Calculated properties

r2SCAN meta-GGA gives molybdenum(VI) oxide [No. 9] a mass density of 4.40 g/cc, an E_compound − E_competing phases of 15 meV per atom and a cohesive energy of 5.59 eV atom⁻¹. In experiments on MoO3 (Pnma), the density is 4.69 g/cm³ (298 K). In experiments on MoO3 (orthorhombic, Pnma), the cohesive energy is 2136 kJ/mol (atomization energy at 0 K).